BaCoO2Cl (Cmcm)
functional: r2SCAN+U
Co–O nearest-neighbor distance: 1.83 Å
Ba–O nearest-neighbor distance: 2.73 Å
Ba–Cl nearest-neighbor distance: 3.18 Å